N-substituted Si3Ge (P-4m2, 1.56% of Ge atoms replaced, dopant density 1.9×10²⁰ cm⁻³), ordered alloy host, neutral periodic dopants, undoped r2SCAN lattice kept, Wyckoff site symmetry m, no SOC
functional: TASK on r2SCAN geometries
remark: not checked against measurements; another form is close in energy, and other methods may prefer it
N-projected weight of the conduction-band edge: 1.5 %
CBM exchange splitting ΔE_ex (minority − majority): -0.076 eV